## •Si≡O_3 centre near the Si(001)/SiO2 interface (model 2), 2.6 Å into the amorphous SiO2 from interface 1, total charge +1, reaction: Si-H + H on an anion → bare Si + H2
HISS results
remark: one path at one site in one model; the same calculation in HSE06 missed its lab check
energy of the transition state relative to the neutral dangling bond alone, H2 in the gas and a hole at the valence edge of Si: 0.11 eV
energy of the final state relative to the neutral dangling bond alone, H2 in the gas and a hole at the valence edge of Si: -0.31 eV